DFT results

LDA on PBEsol geometries predicts that randomly located nitrogen interstitial defects (N_i) in nickel monosilicide in Pnma, orthorhombic (concentration of 12.0 per 100 host sites) (remark: a cell changed shape, which a film might not allow) has a g(EF), electronic density of states per atom at the Fermi level of 0.34 states/(eV atom). r2SCAN with semicore states predicts that an O atom (bonded to 2 Ga and 1 Zn at 1.81 to 2.02 Å) (the lower in coupling of 2 such) in amorphous indium gallium zinc oxide with an atomic ratio of In:Ga:Zn = 1:3:2 (pristine, quenched model 5) (remark: such values missed their lab check; a learned potential made the glass) has a ¹⁷O quadrupolar coupling constant C_Q of 4.84 MHz. DD-PBE0 on HSE06 geometries gives Cr on Ga's site in InGaZnO4 in P2/m (Ga and Zn ordered in rows, charge 0, spin 3/2, about Cs symmetry, nucleus: In with 6 O at 2.16 to 2.25 Å, 3.67 Å from the atom with the most spin) (remark: the isotropic part lacks core polarization) a ¹¹⁵In isotropic hyperfine constant of 11.1 MHz and an anisotropic ¹¹⁵In hyperfine interaction constant b (A∥ = a + 2b) of 0.78 MHz. transition-state theory on r2SCAN+rVV10 predicts that the reaction Ta-O + H2O → Ta-OH + H-O of one molecule with one Ta-O bond in non-crystalline Ta2O5 (a single typical 2.05 Å bond between the attacked Ta (bound to 6 O) and the leaving O (bound to 3 Ta, angles to the bond 108° and 124°)) (remark: not checked against measurements; a learned potential made the glass; other bonds change too; may be several orders of magnitude too high; the search is unsure in glasses with a metal; rough, as the saddle's unstable mode wasn't resolved; the attacked bond doesn't fully break; a higher saddle may lie on the way; no tunnelling or back reaction) has a log10 of the first-order rate constant in s⁻¹ at 25 °C for a molecule adjacent to the bond of -1.2 and a log10 of the reaction rate per bond in s⁻¹ at 25 °C, in equilibrium with the gas at 1 bar of -13.7. r2SCAN ΔSCF on r2SCAN+rVV10 geometries predicts that a surface Rh atom (bonded to 9 Rh, and to N of the adsorbate; 0.1 Å above the adsorbate-free surface's top heavy atom; one of 3 alike) beside adsorbed atomic N on clean (111) surface of rhodium (θ = 1.01 nm⁻²) has a Rh 3d5/2 BE (vs. EF, one-point calibration to experiment) of 307.30 eV, a Rh 3d5/2 core-level shift with respect to the substrate line of 0.08 eV, a Rh 3d5/2 CLS in the initial-state approximation, relative to the substrate peak of -0.08 eV and a ΔBE_final(Rh 3d5/2) vs. substrate peak of 0.16 eV. RPBE + Boltzmann transport predicts that α-Ti in P63/mmc (remark: the lattice has imaginary phonons at 295 K in one or more functionals; the mean free path is too short for Boltzmann transport to be reliable) has a phonon-limited electrical resistivity along a at 673 K of 111 μΩ cm, a ρph along the c axis at 673 K of 110 μΩ cm and a directionally averaged electron-phonon resistivity at 673 K of 111 μΩ cm. rev-vdW-DF2 on r2SCAN+rVV10 geometries gives one Pt atom on substrate-free monolayer 1H-WSe2 with one vacant W site (remark: not checked against measurements; leaving the opening costs more) an Ea for penetration of the sheet from above, from the landing site of 0.11 eV and a crossing barrier from the lower face to the upper face, with the landed adatom as initial state of 0.11 eV. r2SCAN+rVV10//rev-vdW-DF2 gives the surface reaction CF2C(O)O_ads → CFC(O)O_ads + F_ads on single-crystal Cu(111) (remark: the same calculation in rev-vdW-DF2 missed its lab check) an Ea from the adsorbed reactant of 0.66 eV. B2GP-PLYP-D3(BJ)//ωB97X-D3(BJ) predicts that the gas-phase dissociative ionization e⁻ + GaCl2(NEt2) → GaCl(NEt2)⁺ + Cl + 2 e⁻ (remark: not checked against measurements) has a thermodynamic threshold (T = 0 K) of 11.02 eV. ωB97M-V/SMD//B3LYP-D4 with no outer waters predicts that aqueous [Ca(HPO4)(H2O)7] (dodecahedral, singlet, ligand bound by 1 phosphoryl O, protonated at phosphoryl O; ligand, in any protonation state: phosphate) has an intrinsic atomic orbital partial charge on calcium of 1.75 e, an IAO charge on the HPO4 ligand of -1.67 e, a ⟨q_IAO⟩ of the H₂O ligands of -0.01 e and a most positive IAO partial charge among the hydrogen atoms of 0.425 e. HSE06-D3(BJ)//r2SCAN+rVV10 predicts that the etch step (*O)Si(OH)3 + H2O(g) + H2O(g) → *OH + H2O(g) + Si(OH)4(g) (H2O breaking the last Si-O back bond, with a second H2O as the proton's relay; once the site has reacted with 2 H2O) on α-cristobalite SiO2(101) with 4.9 ≡Si-OH per nm² (one OH per surface Si bearing it) (cell area 1.63 nm²) (remark: r2SCAN+rVV10 missed its lab check on barriers; a higher saddle may lie on the way; the saddle covers only a later part of the step; the saddle covers only part of the step) has a reverse activation barrier relative to the adsorbed products of 2.19 eV. PBEsol on r2SCAN geometries predicts that Hf replacing Ru at the coherent twin interface with (111) twin plane in elemental ruthenium in Fm-3m, cubic (remark: not checked against measurements) has an E_seg at the site nearest the fault plane, negative for binding of 0.240 eV and a segregation energy at the lowest-energy site near the fault (negative = bound) of -0.092 eV. LAK on r2SCAN geometries gives a Zn atom (bonded to 4 O and 1 H; to 4 O without the defect; 1.71 Å from the defect) at interstitial H (charge -1; as H on metal; nearest metals Zn at 1.7 Å, Zn at 1.7 Å, Zn at 2.5 Å, Zn at 2.7 Å and Zn at 2.8 Å) in amorphous In-Zn oxide (In:Zn = 1:3) (remark: such values missed their lab check; a learned potential made the glass; usually not the lowest form at this charge) a ⁶⁷Zn C_Q of 17.9 MHz. ωB97M-V/C-PCM//B3LYP-D4 gives the aqueous cleavage of the Si-O bond of Si(OH)3-OSn(OH)3 (a cluster model of a silicate of Sn) by water (3 further explicit waters, in pure water, associative path) (remark: this method missed its lab check; the change with temperature is unreliable; the metal has fewer neighbors than in many solids, so may react far more easily than its film; the metal may hold too few waters; forms with a further bridge, which can be much lower, were left out) a base-10 logarithm of the per-bond Eyring rate (s⁻¹) in neat water at 80 °C of 2.8 and a base-10 logarithm of the per-bond Eyring rate (s⁻¹) in neat water at 160 °C of 4.5. transition-state theory on HSE06-D3(BJ)//r2SCAN+rVV10 with a ωB97M-V cluster correction predicts that the etch step (*Ge)2GeF2 + HF(g) → (*Ge)GeF3 + *GeH (HF breaking the Ge-Ge back bond; once the site has reacted with 1 F2) on Ge(100)(2×1) with two F atoms per dimer (one on each Ge) (in-plane cell area of 1.28 nm²) (remark: r2SCAN+rVV10 missed its lab check on barriers) has a log₁₀[r(1 Torr, 25 °C)/s⁻¹] for reaction from the gas phase (r per free site) of -19.8, a log₁₀[r(1 Torr, 250 °C)/s⁻¹] for reaction from the gas phase (r per free site) of -9.8, a log₁₀[r(1 Torr, 600 °C)/s⁻¹] for reaction from the gas phase (r per free site) of -4.4, a log10(k/s⁻¹) for barrier crossing from the adsorbed state at 25 °C of -17.5, a log10(k/s⁻¹) for barrier crossing from the adsorbed state at 250 °C of -4.3 and a log10(k/s⁻¹) for barrier crossing from the adsorbed state at 600 °C of 2.7. r2SCAN+rVV10 predicts that the reaction Si-N + HF → Si-F + H-N of one molecule with one Si-N bond in Si28B24N54C8H10 model of amorphous SiBCN with 8 at.% hydrogen (at one 1.83 Å bond picked for a low product, with the attacked Si bonded to 3 N and 1 C, and the leaving N to 1 B and 2 Si at angles of 97° and 127° to the bond, with the molecule beside it, before it reacts) (remark: the glass is a bond-switching model) has a Si–N distance (attacked atom to leaving atom) of 1.84 Å, a distance between the attacked Si and the F of the molecule of 2.95 Å, a r(F_mol···H_transferred) of 0.97 Å and a separation between the departing nitrogen and the hydrogen being transferred of 3.35 Å.